Calculated properties

crystal	theory	remark	substitutional incorporation energy (Sb source: gaseous SbH3 minus 3/2 H2, Al sink: crystalline Al) [eV]
Sb-substituted Al3Ti(110) (Al-terminated, one Al → Sb, site depth 5.4 Å)	BEEF-vdW on rescaled rev-vdW-DF2 geometries	the same calculation in rev-vdW-DF2 missed its lab check on pure metals	-0.91